First-principles data

## SrZrN2 (R-3m)
HSE06 results
calculated energy gap: 1.16 eV

## NaHSe (Pmc21)
HSE06 results
calculated energy gap: 3.12 eV

## Bi12PoO20 (I23)
r2SCAN results
calculated energy gap: 2.42 eV

## SrGe2Br6 (P212121)
r2SCAN+rVV10 results
calculated energy gap: 2.98 eV